Simulation summary

| compound | case | theory | remark | result |
|---|---|---|---|---|
| amorphous silicon oxyfluoride (SiOF) whose F atomic fraction is 7% (represented by Si₃₆F₈O₆₈) | one NH3 molecule | transition-state theory on r²SCAN+rVV10 | not checked against measurements; the glass is a bond-switching model; may hold only below about 10^5 Pa; uncertain by an order of magnitude or more; a real film may be far more permeable; in some cells a lower path may be missing | log10 of the permeability in mol/(m s Pa) (dilute gas, 25 °C, median over 5 cells) -20.6 |
| amorphous SiO₂ network | one NH3 molecule, at one cell's limiting aperture, a ring window of 10 Si and 10 O atoms, centered 2.48 Å from the closest atom of the undeformed glass, nearest contact H–O 2.11 Å | transition-state theory on r²SCAN+rVV10 | not checked against measurements; a learned potential made the glass; may hold only below about 10^3 Pa; a lower path may be missing; uncertain by an order of magnitude or more; a real film may be far more permeable | log10 of the permeability in mol/(m s Pa) (that cell's, dilute gas, 25 °C) -17.7 |
| porous methylated silica glass (SiCOH) containing two CH3 groups per three Si (modeled by Si₂₇C₁₈O₄₅H₅₄) | one Ar atom, at the bottleneck of one simulation cell, centered 2.81 Å from the nearest atom of the unperturbed glass, shortest guest–host contact Ar···H 2.88 Å | transition-state theory on r²SCAN+rVV10 | not checked against measurements; the glass is a bond-switching model; may be far too high, as there is hardly a barrier; the top is approximate, as no saddle converged; uncertain by an order of magnitude or more; a real film may be far more permeable | log10 of the permeability in mol/(m s Pa) (that cell's, dilute gas, 25 °C) -11.4; log10 of the permeability in mol/(m s Pa) (that cell's, dilute gas, 200 °C) -12.0; log10 of the permeability in mol/(m s Pa) (that cell's, dilute gas, 400 °C) -12.3 |
| a-Si:H with 10 at.% H (H₁₂Si₁₀₈ model) | one H2 molecule, site: one cell's bottleneck, ring: 8 Si, center to nearest atom of undisturbed glass: 1.19 Å, shortest contact: H–H 1.62 Å | transition-state theory on r²SCAN+rVV10 | not checked against measurements; a learned potential made the glass; for the intact gas, which may also react with the glass; uncertain by an order of magnitude or more; a real film may be far more permeable | log10 of the permeability in mol/(m s Pa) (that cell's, dilute gas, 25 °C) -39.8; log10 of the permeability in mol/(m s Pa) (that cell's, dilute gas, 200 °C) -30.0; log10 of the permeability in mol/(m s Pa) (that cell's, dilute gas, 400 °C) -25.0 |
| amorphous InGaZnO₄ network | one H2 molecule | transition-state theory on PBE0-D3(BJ) on r²SCAN+rVV10 geometries | not checked against measurements; a learned potential made the glass; for the intact gas, which may also react with the glass; uncertain by an order of magnitude or more; a real film may be far more permeable; in some cells a lower path may be missing, or the gas reacts beyond the saddle | log10 of the permeability in mol/(m s Pa) (dilute gas, 25 °C, median over 5 cells) -44.9; log10 of the permeability in mol/(m s Pa) (dilute gas, 200 °C, median over 5 cells) -33.4; log10 of the permeability in mol/(m s Pa) (dilute gas, 400 °C, median over 5 cells) -27.6 |
| amorphous HfSiO₄ network | one triplet O2 molecule, at the bottleneck of one cell, ring of 1 Hf, 5 Si and 6 O atoms, centered 1.89 Å from the nearest atom of the unperturbed glass, shortest contact O–O 2.37 Å | transition-state theory on r²SCAN+rVV10 | not checked against measurements; a learned potential made the glass; the search can miss sites where the gas takes an electron or reacts; uncertain by an order of magnitude or more; a real film may be far more permeable | log10 of the permeability in mol/(m s Pa) (that cell's, dilute gas, 25 °C) -38.3; log10 of the permeability in mol/(m s Pa) (that cell's, dilute gas, 200 °C) -29.9; log10 of the permeability in mol/(m s Pa) (that cell's, dilute gas, 400 °C) -25.5; log10 of the permeability in mol/(m s Pa) (that cell's, dilute gas, 900 °C) -21.0 |
| amorphous Si₄₂C₁₀O₆₄ cell representing H-free SiOC with 9 at.% C | one Kr atom | transition-state theory on r²SCAN+rVV10 | not checked against measurements; the glass is a bond-switching model; may hold only below about 10^4 Pa; uncertain by an order of magnitude or more; a real film may be far more permeable | log10 of the permeability in mol/(m s Pa) (dilute gas, 25 °C, median over 5 cells) -37.7 |
| amorphous Si₃N₄ network | one H2 molecule | transition-state theory on rev-vdW-DF2 on r²SCAN+rVV10 geometries | not checked against measurements; a learned potential made the glass; for the intact gas, which may also react with the glass; uncertain by an order of magnitude or more; a real film may be far more permeable; in some cells the gas reacts beyond the saddle | log10 of the permeability in mol/(m s Pa) (dilute gas, 25 °C, median over 5 cells) -62.7; log10 of the permeability in mol/(m s Pa) (dilute gas, 200 °C, median over 5 cells) -44.5; log10 of the permeability in mol/(m s Pa) (dilute gas, 400 °C, median over 5 cells) -35.3; log10 of the permeability in mol/(m s Pa) (dilute gas, 900 °C, median over 5 cells) -26.0 |
| methylated silica glass (SiCOH) with equal numbers of methyl groups and Si atoms (simulation cell Si₂₂C₂₂O₃₃H₆₆) | one HF molecule | transition-state theory on PBE0-D3(BJ) on r²SCAN+rVV10 geometries | not checked against measurements; the glass is a bond-switching model; may hold only below about 10^3 Pa; uncertain by an order of magnitude or more; a real film may be far more permeable; in some cells a lower path may be missing, or one of the path's saddles is unconfirmed, so the barrier may be too low, or the top is approximate, as no saddle converged | log10 of the permeability in mol/(m s Pa) (dilute gas, 25 °C, median over 5 cells) -13.9 |
| hydrogenated a-SiCN containing 21 atom % H (Si₄₆N₃₂C₂₆H₂₈ supercell) | one H2 molecule, at the bottleneck of one cell, ring of 6 Si, 3 C and 3 N atoms, centered 1.46 Å from the nearest atom of the unperturbed glass, shortest contact H–H 1.81 Å | transition-state theory on r²SCAN+rVV10 | not checked against measurements; the glass is a bond-switching model; for the intact gas, which may also react with the glass; uncertain by an order of magnitude or more; a real film may be far more permeable | log10 of the permeability in mol/(m s Pa) (that cell's, dilute gas, 25 °C) -41.6; log10 of the permeability in mol/(m s Pa) (that cell's, dilute gas, 200 °C) -31.2; log10 of the permeability in mol/(m s Pa) (that cell's, dilute gas, 400 °C) -26.0 |
| SiO₂ (amorphous, Si:OH = 6:1, model formula Si₃₆O₇₅H₆) | one Ne atom, bottleneck in one glass cell, ring composition 13 Si + 13 O, center-to-nearest-atom distance 1.86 Å in the unperturbed host, shortest contact r(Ne···H) = 2.26 Å | transition-state theory on r²SCAN+rVV10 | not checked against measurements; the glass is a bond-switching model; the top is approximate, as no saddle converged; uncertain by an order of magnitude or more; a real film may be far more permeable | log10 of the permeability in mol/(m s Pa) (that cell's, dilute gas, 25 °C) -19.0; log10 of the permeability in mol/(m s Pa) (that cell's, dilute gas, 200 °C) -17.1; log10 of the permeability in mol/(m s Pa) (that cell's, dilute gas, 400 °C) -16.1 |
| amorphous GeS₂ network | one H2 molecule | transition-state theory on r²SCAN on r²SCAN+rVV10 geometries | not checked against measurements; a learned potential made the glass; uncertain by an order of magnitude or more; a real film may be far more permeable; in some cells the top is approximate, as no saddle converged, or one of the path's saddles is unconfirmed, so the barrier may be too low | log10 of the permeability in mol/(m s Pa) (dilute gas, 25 °C, median over 5 cells) -18.4; log10 of the permeability in mol/(m s Pa) (dilute gas, 200 °C, median over 5 cells) -16.2; log10 of the permeability in mol/(m s Pa) (dilute gas, 400 °C, median over 5 cells) -15.0 |
| organosilicate glass (SiCOH) with one methyl group to three Si (modelled as Si30C10O55H30) | one triplet O2 molecule, at one cell's bottleneck, in a ring of 8 Si and 8 O atoms, centred 1.38 Å from the nearest atom of the undisturbed glass, closest contact O to H 2.36 Å | transition-state theory on r²SCAN+rVV10 | not checked against measurements; the glass is a bond-switching model; the search can miss sites where the gas takes an electron or reacts; uncertain by an order of magnitude or more; a real film may be far more permeable | log10 of the permeability in mol/(m s Pa) (that cell's, dilute gas, 25 °C) -22.3; log10 of the permeability in mol/(m s Pa) (that cell's, dilute gas, 200 °C) -19.4; log10 of the permeability in mol/(m s Pa) (that cell's, dilute gas, 400 °C) -17.9 |
| hydrogenated amorphous silicon nitride (SiN:H) with 20% H (modelled as Si44N62H26) | one H2O molecule, at one cell's bottleneck, centred 0.76 Å from the nearest atom of the undisturbed glass, closest contact H to H 1.76 Å | transition-state theory on r²SCAN+rVV10 | not checked against measurements; the glass is a bond-switching model; may hold only below about 10^1 Pa; for the intact gas, which may also react with the glass; the gas reacts beyond the saddle; uncertain by an order of magnitude or more; a real film may be far more permeable | log10 of the permeability in mol/(m s Pa) (that cell's, dilute gas, 25 °C) -62.1 |
| amorphous HfO₂ network | one Ar atom, at one cell's limiting aperture, a ring window of 5 Hf and 5 O atoms, centered 1.35 Å from the closest atom of the undeformed glass, nearest contact Ar–O 2.39 Å | transition-state theory on r²SCAN+rVV10 | not checked against measurements; a learned potential made the glass; bonds of the glass change; a lower path may be missing; uncertain by an order of magnitude or more; a real film may be far more permeable | log10 of the permeability in mol/(m s Pa) (that cell's, dilute gas, 25 °C) -130.9; log10 of the permeability in mol/(m s Pa) (that cell's, dilute gas, 200 °C) -87.9; log10 of the permeability in mol/(m s Pa) (that cell's, dilute gas, 400 °C) -66.1 |
| amorphous sp²-bonded BN | one HF molecule | transition-state theory on PBE0-D3(BJ) on r²SCAN+rVV10 geometries | not checked against measurements; the glass is a bond-switching model; may hold only below about 10^2 Pa; for the intact gas, which may also react with the glass; may be too low, as a cell with no path isn't counted; uncertain by an order of magnitude or more; a real film may be far more permeable; in some cells the gas reacts beyond the saddle | log10 of the permeability in mol/(m s Pa) (dilute gas, 25 °C, median over 2 cells) -37.3 |